Calculated properties

formula & system & theory & remark & XPS chemical shift of Hf 4f7/2 from the substrate component [eV] & ΔBE_initial(Hf 4f7/2) vs. substrate peak [eV] & final-state (screening) contribution to the Hf 4f7/2 binding energy shift from the substrate line [eV] \\
\hline
aminated monoclinic HfO$_2$(001) (bridging NH$_2$: 3.8 nm⁻², bridging OH: 3.8 nm⁻²) & surface Hf atom (bonded to 6 O, and to F of the adsorbate; 1.6 Å below the adsorbate-free surface's top heavy atom) beside reacted F2 (split into F (on N) and F (on Hf)), coverage 0.95 per nm² & r2SCAN ΔSCF on r2SCAN+rVV10 geometries & its lab check passed, but had no case like this; the surface is metastable, as it has a lower form; other products may be lower; less sure for a transition metal in a compound & 0.22 & 0.02 & 0.20 \\